Simulation summary

Calculations on a C atom (in CO; bonded to O, and to Al of the surface) of the adsorbed product of the step CCTBA → CO* + C11H10Co2O5* (CCTBA dissociates at its Co-C bond) on clean α-Al2O3(0001) (adsorbed at an areal density of 0.73/nm²) with PBEsol ΔSCF on r2SCAN+rVV10 geometries (remark: not checked against measurements; the product may have lower forms; less sure, as electrons probably drifted into a level that the hole pulls down; functionals disagree widely) yield a core-level C 1s binding-energy shift (relative to C bonded to O and Co in gaseous CCTBA, a mean over 6 such atoms) of -0.03 eV.

Calculations on a C atom (in C2H6N; bonded to 3 H and N; one of 2 alike) of reacted Ta(NMe2)5 (split into C8H24N4Ta (on O) and C2H6N (on Si)) on dried a-SiO2 with strained, exposed Si atoms and 1.4 free OH groups per nm² (adsorbed at an areal density of 0.69/nm²) with HSE06 ΔSCF on r2SCAN+rVV10 geometries (remark: not checked against measurements; one small patch, and a learned potential made the glass; the surface is metastable, as it has a lower form; other products may be lower) yield a C 1s core-level shift vs. C bonded to 3 H and N in gas-phase Ta(NMe2)5 of 0.92 eV.